Computed values

crystal; symmetry; method; remark; E_f [eV/atom]
tetragonal GeK2MoN4; No. 82; MACE-MPA-0 (machine-learned potential); -; -0.4
tetragonal NiTi4Zn; No. 123; DFT (r2SCAN); -; -0.2
rhombohedral IrLu2Ni3; No. 166; hybrid DFT (HSE06); -; -0.6
In2BiS; R-3m; DFT (LDA); -; -0.2
Rb2Li2SSe; P4mm; hybrid DFT (HSE06); -; -1.3
trigonal calcium perrhenate; No. 164; r²SCAN+rVV10; -; -2.2
monoclinic MgO6RuSi2; No. 12; hybrid DFT (HSE06); -; -2.1
tetragonal HfMo2TaW4; No. 115; hybrid DFT (HSE06); doubtful: it includes the strain energy of another functional's geometry; 0.0
orthorhombic distrontium cuprate; No. 71; DFT (r2SCAN); -; -2.3
tetragonal Li2MgSb2Zn; No. 115; BEEF-vdW; -; -0.4
rhombohedral AsBa2I; No. 160; MACE-MPA-0 (machine-learned potential); -; -1.5
TiPdPt; P63/mmc; r²SCAN+rVV10; doubtful: it includes the strain energy of another functional's geometry; -0.8
tetragonal Hf3Pd2Ta; No. 99; r²SCAN+rVV10; -; -0.4
hexagonal C2Mo3N3Ta2; No. 187; DFT (PBEsol); -; -0.6
W2MoB2; P4/mbm; DFT (LDA); -; -0.3
orthorhombic Ir3Mo2PtW2; No. 35; DFT (r2SCAN); -; -0.3